First-principles data

When the Hf-In-Al compound Hf₄In₅Al₂ in P2/m, #10 is calculated with r2SCAN, the formation energy from the elements is -0.3 eV/atom.